DFT results

Ba2 Mn2 S5 in No. 12 was studied in r²SCAN, where its hole eff. mass (19° from [101]) equals 0.27 m₀, its b-axis hole effective mass equals 1.2 m₀ and its hole eff. mass (8° from [10−1]) equals 4.5 m₀.